Computed values

Formula; Symmetry; Case; Theory; Result
NiAl2B6; R-3m, No. 166; -; MACE-MPA-0 (machine-learned potential); frequency of the lowest Γ-point optical mode (negative values denote imaginary frequencies) 68.01 cm⁻¹
TaSe2; P63/mmc; +1.5% biaxial strain in the (0001) plane; optB88-vdW; frequency of the lowest Γ-point optical mode (negative values denote imaginary frequencies) 18.67 cm⁻¹
ordered Mg0.5Cd0.5S0.5Se0.5; P3m1, No. 156; (10-10) plane strained biaxially by -2.4%; r2SCAN; "frequency of the lowest Γ-point optical mode (negative values denote imaginary frequencies) 54.64 cm⁻¹; average ε_∞ 4.909; zero-frequency electronic refractive index (directional average) 2.216"
Sc2Ge2Te5; P-3m1; -1% biaxial strain in the (0001) plane; rVV10; frequency of the lowest Γ-point optical mode (negative values denote imaginary frequencies) 10.60 cm⁻¹